Calculated properties

We ran r²SCAN on Ti3Pd4Al (Pmma) and found that its mean Bader basin volume (Ti) is 10.5 Å³, its mean Bader basin volume (Pd) is 20.3 Å³ and its mean Bader basin volume (Al) is 9.3 Å³.
We ran r²SCAN on monoclinic CsRbNaF₃ (P2₁/m, #11) and found that its mean Bader basin volume (Cs) is 34.1 Å³, its mean Bader basin volume (Rb) is 26.0 Å³, its mean Bader basin volume (Na) is 8.6 Å³ and its mean Bader basin volume (F) is 17.6 Å³.